Calculated properties

thermal ALD of HfSi on Si-terminated HfSi(210) (axes b < c < a) from Hf(CH3O)(MeCp)2(CH3), then Si2Cl6, then H2, doses: 10 Pa for 2 s then 100 Pa for 10 s then 100 Pa for 10 s, with 5 s purges; a mean-field microkinetic model on rev-vdW-DF2 (worse than guessing on published processes) (remark: this model missed its lab check; the model has no sink for the precursor's carbon, so any that stays limits growth; some by-products' volatility is assumed; no growth of HfSi, with solid C favoured; that may be false, as this functional puts deposition too far uphill); net number of Hf atoms deposited per unit area per cycle at 100 °C 0.00 atoms/nm²; net number of Si atoms deposited per unit area per cycle at 100 °C 0.011 atoms/nm²
thermal ALD of HfN on Hf/N-terminated HfN(100) from Hf(N(CH3)2)4, then N2H4, doses: 10 Pa for 2 s then 100 Pa for 10 s, with 5 s purges; a mean-field microkinetic model on r2SCAN+rVV10//rev-vdW-DF2 (worse than guessing on published processes) (remark: this model missed its lab check; the model lacks some of a nitride's states, so a lack of growth may be false; growth from the precursor alone may be false; the model has no sink for the precursor's carbon, so any that stays limits growth; saturation is unsure, as dense layers rebuild the surface; unlimited, CVD-like growth from an endless supply of gas, off the film's composition, with solid C favoured); net number of Hf atoms deposited per unit area per cycle at 400 °C 2.3 atoms/nm²; net number of N atoms deposited per unit area per cycle at 400 °C 3.0 atoms/nm²